DFT results

Task: estimate the DFT (PBEsol) result for Ba$_3$O$_7$Ti$_2$ (space group Imm2, No. 44) (-2% (010) biaxial strain) (remark: doubtful).
Answer: harmonic mean of the directional hole effective masses 0.746 mₑ

Task: estimate the DFT (PBEsol) result for kyanite (Al$_2$O$_5$Si) (+2% (001) biaxial strain) (remark: doubtful: a label or description may not fit the structure that was computed).
Answer: harmonic mean of the directional hole effective masses 2.733 mₑ, strain energy 7.633 meV/atom and average in-plane stress (tensile positive) 6.732 GPa

Task: estimate the OFR2 result for gallium orthovanadate (GaVO$_4$) (space group C2/m, No. 12) (with the lattice vectors of GaNbO$_4$).
Answer: harmonic mean of the directional hole effective masses 2.433 mₑ

Task: estimate the DFT (PBEsol) result for strontium pyrotantalate (Sr$_2$Ta$_2$O$_7$) (space group C2/m, No. 12).
Answer: harmonic mean of the directional hole effective masses 1.635 mₑ, Hill shear modulus 25.45 GPa, Young's modulus E in the Hill approximation 69.75 GPa, Voigt-Reuss-Hill Poisson ratio ν$_{VRH}$ 0.370 and longitudinal sound speed in the polycrystalline material 4.723 km/s

Q: What does AK13 give for lead zirconium oxide (PbZrO$_3$) (space group Amm2, No. 38) (uniaxial strain ∥ [001]: -1.5%)?
A: The harmonic mean of the directional hole effective masses is 0.757 mₑ.

Task: estimate the rVV10 result for krypton (Kr) (space group Fm$\bar{3}$m, No. 225) (P = 1 GPa) (remark: doubtful).
Answer: harmonic mean of the directional hole effective masses 1.330 mₑ

Q: What does DFT (PBEsol) give for α-cristobalite silicon(IV) oxide (space group P4$_1$2$_1$2, No. 92)?
A: The harmonic mean of the directional hole effective masses is 1.787 mₑ.

Task: estimate the r²SCAN-L result for CH3Br (space group Cmc21) (remark: doubtful).
Answer: harmonic mean of the directional hole effective masses 2.994 mₑ

Q: What does r²SCAN+D4 give for Ga$_4$Se$_3$Te (space group P6$_3$mc, No. 186)?
A: The harmonic mean of the directional hole effective masses is 0.233 mₑ.

Task: estimate the DFT (PBEsol) result for potassium tetratitanate (K$_2$Ti$_4$O$_9$) (space group C2/m, No. 12) (remark: doubtful).
Answer: harmonic mean of the directional hole effective masses 4.723 mₑ

Task: estimate the r2SCAN meta-GGA result for Al$_3$N$_6$Sc$_2$Y (space group Cm, No. 8).
Answer: harmonic mean of the directional hole effective masses 0.470 mₑ

Task: estimate the N12 result for 8H-zinc(II) sulfide (ε$_{biax}$ = +2.4% in the (11$\bar{2}$0) plane, all other strains zero).
Answer: harmonic mean of the directional hole effective masses 0.485 mₑ
Measurements on unstrained ZnS (wurtzite, P63mc) find a hole mass of 0.6 m_e.

Q: What does DFT (PBEsol) give for AgAlO$_4$Si (space group I$\bar{4}$, No. 82) (remark: doubtful)?
A: The harmonic mean of the directional hole effective masses is 3.654 mₑ.

Q: What does WC give for matlockite-type BaFI (space group P4/nmm) (remark: doubtful)?
A: The harmonic mean of the directional hole effective masses is 0.855 mₑ.

Task: estimate the DFT (PBEsol) result for MnO$_3$Sr$_2$ (space group C2/c, No. 15) (ε$_{biax}$ = +2% in the (001) plane, all other strains zero) (remark: not the ground state; doubtful).
Answer: harmonic mean of the directional hole effective masses 3.320 mₑ

Q: What does non-SCC DFTB+LJ (tight binding) give for r-boron nitride (space group R3m, No. 160) (P = 3 GPa) (remark: doubtful)?
A: The harmonic mean of the directional hole effective masses is 0.944 mₑ.

Q: What does OFR2 give for AsCaHg (space group C2/m, No. 12) (remark: doubtful: the gap is so narrow that the bands may be inverted)?
A: The harmonic mean of the directional hole effective masses is 0.339 mₑ.

Task: estimate the TPSS result for Ni$_2$PdPtSi$_4$Ti$_4$ (space group Pm, No. 6) (with the lattice vectors of Hf$_4$PdPtNi$_2$Si$_4$).
Answer: harmonic mean of the directional hole effective masses 1.165 mₑ

Q: What does DFT (PBEsol) give for strontium yttrium tantalate (Sr$_2$YTaO$_6$) (space group P2$_1$/c, No. 14) (P = 8 GPa) (remark: doubtful)?
A: The harmonic mean of the directional hole effective masses is 3.550 mₑ.

Task: estimate the r2SCAN meta-GGA result for Al$_4$As$_4$SZn (space group R3m, No. 160).
Answer: harmonic mean of the directional hole effective masses 0.338 mₑ

Q: What does rVV10 give for C4H3BrN2 (space group P21/c) (at 1 GPa)?
A: The harmonic mean of the directional hole effective masses is 1.674 mₑ.

Q: What does HSE12s+SOC give for thiocarbamide (CH$_4$N$_2$S) (space group P2$_1$2$_1$2, No. 18) (remark: doubtful)?
A: The harmonic mean of the directional hole effective masses is 1.804 mₑ.

Q: What does PBEsol+D3 give for carbon ditelluride (CTe$_2$) (space group Pbcn, No. 60) (remark: doubtful)?
A: The harmonic mean of the directional hole effective masses is 0.521 mₑ.

Task: estimate the HSE06 hybrid DFT result for MgO$_2$Zn (space group I$\bar{4}$2d, No. 122) (-0.75% (001) biaxial strain) (remark: doubtful).
Answer: harmonic mean of the directional hole effective masses 1.014 mₑ